Calculated properties

* polar orthorhombic HfO₂, F hopping between interstitial positions, q = -1: RPA+ on HSE06's orbitals (remark: this method missed its lab check) activation energy for migration along [1 0 0] 0.84 eV
* GaN (space group P63mc), Si migration by the vacancy mechanism, wurtzite, on Ga's site, paired with a vacancy of Ga, charge -2: r²SCAN migration energy in the (0 0 1) plane 3.48 eV, energy of the highest-lying transition state in which the impurity atom moves 3.48 eV, upper-bound migration barrier for 3D percolation 3.96 eV
* Ge (space group Fd-3m), Be migration by the interstitial mechanism, diamond-cubic, charge +2: r²SCAN migration energy (E_m) for three-dimensional transport 0.13 eV
* θ-Al₂O₃, Cl hopping between interstitial positions, q = -1: r²SCAN (remark: this method missed its lab check) activation energy for migration along [0 1 0] 0.46 eV
* orthorhombic N₂OSi₂, H hopping between interstitial positions, q = -1: r²SCAN migration barrier E_m in the [0 1 0] direction 0.92 eV, upper bound to the energy barrier for 2D migration in the (1 0 0) plane 1.00 eV, upper-bound migration barrier for 3D percolation 2.49 eV
* SnO2, H migration by the interstitial mechanism, rutile, charge +1: RPA+ on r2SCAN's orbitals (remark: this method missed its lab check) activation energy for migration along [0 0 1] 0.84 eV
* wurtzite ZnSe (space group P63mc), Se migration by the interstitial mechanism, path: the easiest: r2SCAN on a learned potential's paths E_mig 0.34 eV
* wurtzite OZn, Cr hopping between interstitial positions, q = +3, unpaired electrons: 3: RPA+ on HSE06's orbitals (remark: this method missed its lab check) diffusion barrier in the (0 0 1) plane 1.45 eV
* diamond-cubic C, Hf hopping between interstitial positions, q = 0: RPA+ on r2SCAN's orbitals migration energy barrier for 3D percolation 3.33 eV
* anatase O₂Ti, La hopping between interstitial positions, q = +3: r²SCAN migration energy in the (0 0 1) plane 1.38 eV, upper-bound migration barrier for 3D percolation 1.71 eV
* rhombohedral LiO₃Ta, Br hopping between interstitial positions, q = +1: HSE migration barrier E_m in the [1 2 1̄] direction 1.24 eV
* zircon-type HfO₄Si, Al hopping between interstitial positions, q = +3: CCSD(T) embedded in RPA+ (remark: this method missed its lab check) activation energy for migration along [0 0 1] 0.57 eV